DFT results

We ran HISS on hydrogen interstitial (H_i) in amorphous Sn-Zn oxide with Sn:Zn = 1:1 (155-atom sample no. 5, Fermi level at the conduction band minimum, against ½H2) (remark: a learned potential made the glass; the activation energy is too high, to judge by measurements on In-Ga-Zn oxides) and found that its ΔEf(min) + ΔEm(long-range) for charge state +1 is 0.54 eV.
We ran DD-PBE0 on hydrogen interstitial (H_i) in amorphous In-Hf oxide with In:Hf = 5:1 (mean over samples, Fermi level at the conduction band minimum, against ½H2) (remark: a learned potential made the glass; the activation energy is too high, to judge by measurements on In-Ga-Zn oxides) and found that its ΔEf(min) + ΔEm(long-range) for charge state +1 is 0.56 eV.
We ran HSE on H at an interstitial site in amorphous In-Ga-Zn oxide (In:Ga:Zn = 3:1:1 at. ratio) (168-atom sample no. 3, Fermi level at the conduction band minimum, against ½H2) (remark: a learned potential made the glass; the activation energy is too high, to judge by measurements; corrected for the glass's own relaxation) and found that its ΔEf(min) + ΔEm(long-range) for charge state +1 is 0.00 eV.